Simulation summary

Calculations on TaW on amorphous Al2O3 with r2SCAN with HSE06 band edges (remark: a learned potential made the glass; doubtful) yield an E$_F$ − E$_v$ at the interface of 4.62 eV.
With r2SCAN+rVV10 with HSE06 band edges, we obtain for CuInS$_2$(101) [I$\bar{4}$2d] covered by Zn$_3$Mo$_2$O$_9$(001) [P2$_1$/m] a VBO (Zn$_3$Mo$_2$O$_9$ relative to CuInS$_2$) of -2.40 eV and a CBO (Zn$_3$Mo$_2$O$_9$ relative to CuInS$_2$) of 0.812 eV.
Calculations on RbTbSe$_2$(10$\bar{1}$4) [R$\bar{3}$m] deposited on MoTe$_2$(0001) [P6$_3$/mmc] with r2SCAN+rVV10 yield a separation work of 0.316 J/m², a shortest nearest-neighbor distance across the interface of 3.71 Å and a dipole potential step across the interface of -0.318 eV.
With r2SCAN+rVV10, we obtain for Ta(110) [Im$\bar{3}$m] deposited on LaOS(110) [Cmce] (remark: this method failed a lab check: work of separation) a separation work of 2.51 J/m².